{"formula": "F-terminated α-cristobalite SiO2(101) surface (4.9 F/nm²) after adsorption of 4.9 HF molecules per nm²", "case": "1.63 nm² supercell", "xc": "HSE06//r2SCAN+rVV10", "remark": "a rebuilt layer, which a real surface needn't reach", "valence band maximum of the slab's upper half relative to vacuum [eV]": -10.00, "lowest empty level of the top half of the slab, measured from vacuum [eV]": -1.64}
{"formula": "hydroxylated rutile SnO2(110), with 4.7 terminal OH and 4.7 bridging OH per nm², after replacing 4.7 OH per nm² by Cl", "case": "1.29 nm² supercell", "xc": "HSE06//r2SCAN+rVV10", "remark": "sensitive to the slab's thickness", "valence band maximum of the slab's upper half relative to vacuum [eV]": -7.67, "lowest empty level of the top half of the slab, measured from vacuum [eV]": -5.80}
{"formula": "β-Si3N4(0001) with surface densities of 6.0 nm⁻² NH2 and 6.0 nm⁻² NH, following replacement of 4.0 nm⁻² NH2 with Cl", "case": "1.50 nm² supercell", "xc": "HSE06//r2SCAN+rVV10", "valence band maximum of the slab's upper half relative to vacuum [eV]": -6.45, "lowest empty level of the top half of the slab, measured from vacuum [eV]": -0.82}
{"formula": "Cl/Si0.5Ge0.5(100)-(2×1) (one Cl per dimer atom) + 1.6 O(ads) per nm²", "case": "1.23 nm² supercell", "xc": "r2SCAN+rVV10", "remark": "a rebuilt layer, which a real surface needn't reach; one random arrangement of the alloy; this method missed its lab check on level shifts", "valence band maximum of the slab's upper half relative to vacuum [eV]": -6.36, "lowest empty level of the top half of the slab, measured from vacuum [eV]": -4.89}
{"formula": "reorganized amorphous Ta2O5 surface with OH termination after HF adsorption to a coverage of 3.1 nm⁻²", "case": "1.27 nm² supercell", "xc": "r2SCAN+rVV10", "remark": "one patch of a glass that a learned potential made", "valence band maximum of the slab's upper half relative to vacuum [eV]": -7.41, "lowest empty level of the top half of the slab, measured from vacuum [eV]": -3.48}
{"formula": "initially bare amorphous InGaZnO4, after replacing 12.0 O per nm² by S", "case": "1.16 nm² cell", "xc": "HSE06//r2SCAN+rVV10", "remark": "a rebuilt layer, which a real surface needn't reach; one patch of a glass that a learned potential made; the slab may be too thin", "valence band maximum of the slab's upper half relative to vacuum [eV]": -7.20, "lowest empty level of the top half of the slab, measured from vacuum [eV]": -3.88}
{"formula": "initially bare amorphous HfO2, after replacing 2.5 O per nm² by 2 F each", "case": "1.20 nm² cell", "xc": "r2SCAN+rVV10", "remark": "a rebuilt layer, which a real surface needn't reach; one patch of a glass that a learned potential made", "valence band maximum of the slab's upper half relative to vacuum [eV]": -7.18, "lowest empty level of the top half of the slab, measured from vacuum [eV]": -2.83}
{"formula": "hydroxylated bixbyite Y2O3(111), with 3.1 bridging OH per nm², after adsorbing 1.0 HF per nm²", "case": "1.94 nm² cell", "xc": "r2SCAN+rVV10", "valence band maximum of the slab's upper half relative to vacuum [eV]": -5.23, "lowest empty level of the top half of the slab, measured from vacuum [eV]": -1.17}
{"formula": "rearranged form of fluorinated monoclinic ZrO2(-111), with F", "case": "1.33 nm² supercell", "xc": "HSE06//r2SCAN+rVV10", "valence band maximum of the slab's upper half relative to vacuum [eV]": -10.05, "lowest empty level of the top half of the slab, measured from vacuum [eV]": -4.17}
{"formula": "HCl/In2O3(111) (bixbyite phase, coverage 10.1 nm⁻², clean starting surface)", "case": "1.78 nm² supercell", "xc": "r2SCAN+rVV10", "remark": "a rebuilt layer, which a real surface needn't reach", "valence band maximum of the slab's upper half relative to vacuum [eV]": -7.84, "lowest empty level of the top half of the slab, measured from vacuum [eV]": -5.61}
{"formula": "rearranged form of fluorinated rutile TiO2(110), with terminal F and bridging F, after replacing 0.9 O per nm² by 2 F each", "case": "1.15 nm² supercell", "xc": "r2SCAN+rVV10", "remark": "sensitive to the slab's thickness", "valence band maximum of the slab's upper half relative to vacuum [eV]": -9.38, "lowest empty level of the top half of the slab, measured from vacuum [eV]": -6.37}
{"formula": "initially bare GaN(10-10), after adsorbing 9.1 HCl per nm²", "case": "0.99 nm² cell", "xc": "r2SCAN+rVV10", "remark": "a rebuilt layer, which a real surface needn't reach", "valence band maximum of the slab's upper half relative to vacuum [eV]": -7.56, "lowest empty level of the top half of the slab, measured from vacuum [eV]": -4.84}
{"formula": "hydroxylated β-Ga2O3(010), with 5.8 terminal OH and 5.8 bridging OH per nm², after adsorbing 0.7 HCl per nm²", "case": "1.37 nm² cell", "xc": "HSE06//r2SCAN+rVV10", "valence band maximum of the slab's upper half relative to vacuum [eV]": -8.06, "lowest empty level of the top half of the slab, measured from vacuum [eV]": -3.34}
{"formula": "hydroxyl-terminated alpha-Al2O3 (0001) (15.3 bridging OH per nm²) at a HCl coverage of 5.8 per nm²", "case": "1.37 nm² supercell", "xc": "r2SCAN+rVV10", "valence band maximum of the slab's upper half relative to vacuum [eV]": -8.52, "lowest empty level of the top half of the slab, measured from vacuum [eV]": -2.03}
{"formula": "AlN(0001) with every outermost Al singly capped (NH2:NH3 = 3:1), after adsorptive uptake of 8.0 HF nm⁻²", "case": "1.00 nm² supercell", "xc": "HSE06//r2SCAN+rVV10", "remark": "the polar slab has an unscreened field", "valence band maximum of the slab's upper half relative to vacuum [eV]": -6.34}
{"formula": "fluorinated wurtzite ZnO(0001), with 5.6 bridging F per nm²", "case": "1.08 nm² supercell", "xc": "HSE06//r2SCAN+rVV10", "remark": "the polar slab has an unscreened field", "valence band maximum of the slab's upper half relative to vacuum [eV]": -7.66, "lowest empty level of the top half of the slab, measured from vacuum [eV]": -4.72}
{"formula": "OH-terminated 4H-SiC(0001) (one OH per surface Si) with 1.0 OH/nm² replaced by Cl", "case": "0.98 nm² supercell", "xc": "r2SCAN+rVV10", "remark": "on the hexagonally stacked one of this polytype's two terraces; the starting surface has a lower form; this method missed its lab check on level shifts", "valence band maximum of the slab's upper half relative to vacuum [eV]": -6.15, "lowest empty level of the top half of the slab, measured from vacuum [eV]": -3.16}